Calculated properties

InGaSe3(11-20) surface (R3c, no. 161), 3.4 Å thick film by PBE → IP 5.98 eV
LiCa2Mg2B3N6 (Fmmm, no. 69) by PET-OMat-S (machine-learned potential) → ΘD (elastic) 507.2 K
Ti2AuCu(110) surface (P4mm, no. 99), 4.5 Å thick film by PBE → workfunction 4.30 eV
SnSTe (P3m1, no. 156), ultrathin sheet, layer count 1 by r2SCAN+rVV10 → mean density of states in a window of roughly ±0.2 eV centred on EF 0.302 states/eV per atom